Simulation summary

[r2SCAN] Sc2Re3Al (P63/mmc): 3d-projected electron count per Sc site in the occupied bands = 1.8, centroid of the occupied Sc 3d PDOS (E_F = 0) = -1.78 eV, 5d-projected electron count per Re site in the occupied bands = 6.0, centroid of the occupied Re 5d PDOS (E_F = 0) = -2.72 eV, 3p-projected electron count per Al site in the occupied bands = 2.4, centroid of the occupied Al 3p PDOS (E_F = 0) = -3.28 eV
[r2SCAN] monoclinic BeF6LuRb (P2_1/m): 4p-projected electron count per Rb site in the occupied bands = 5.9, VBM-referenced center of mass of the occupied Rb 4p partial DOS = -6.85 eV, 5d-projected electron count per Lu site in the occupied bands = 1.0, VBM-referenced center of mass of the occupied Lu 5d partial DOS = -2.74 eV, 4f-projected electron count per Lu site in the occupied bands = 14, VBM-referenced center of mass of the occupied Lu 4f partial DOS = -0.26 eV
[r2SCAN] MgZn2-type TiZn2: 3d-projected electron count per Ti site in the occupied bands = 3.1, centroid of the occupied Ti 3d PDOS (E_F = 0) = -1.33 eV, 3d-projected electron count per Zn site in the occupied bands = 9.9, centroid of the occupied Zn 3d PDOS (E_F = 0) = -7.56 eV
[r²SCAN+rVV10] C16H16N2O4Se (C2/c): 2p-projected electron count per N site in the occupied bands = 3.5, VBM-referenced center of mass of the occupied N 2p partial DOS = -5.01 eV, 4p-projected electron count per Se site in the occupied bands = 3.9, VBM-referenced center of mass of the occupied Se 4p partial DOS = -1.96 eV
[r2SCAN] orthorhombic LaPdPtY (Amm2): 5d-projected electron count per La site in the occupied bands = 2.2, centroid of the occupied La 5d PDOS (E_F = 0) = -2.54 eV, 4f-projected electron count per La site in the occupied bands = 0.2, centroid of the occupied La 4f PDOS (E_F = 0) = -2.44 eV, 4d-projected electron count per Y site in the occupied bands = 1.8, centroid of the occupied Y 4d PDOS (E_F = 0) = -2.41 eV
[r2SCAN] monoclinic AgAsS2 (P2_1): 4d-projected electron count per Ag site in the occupied bands = 9.9, VBM-referenced center of mass of the occupied Ag 4d partial DOS = -3.27 eV, 4s-projected electron count per As site in the occupied bands = 1.8, VBM-referenced center of mass of the occupied As 4s partial DOS = -10.49 eV, 4p-projected electron count per As site in the occupied bands = 2.7, 3p-projected electron count per S site in the occupied bands = 4.6
[r²SCAN+U] triclinic Fe11Ga13O32 (P-1): 2p-projected electron count per O site in the occupied bands = 5.1, VBM-referenced center of mass of the occupied O 2p partial DOS = -4.64 eV
[r2SCAN] monoclinic Na3Pu2S6Y (C2/m): 4d-projected electron count per Y site in the occupied bands = 1.7, 6d-projected electron count per Pu site in the occupied bands = 2.0, 5f-projected electron count per Pu site in the occupied bands = 5.3, VBM-referenced center of mass of the occupied Pu 5f partial DOS = -0.75 eV, 3p-projected electron count per S site in the occupied bands = 4.8, VBM-referenced center of mass of the occupied S 3p partial DOS = -2.96 eV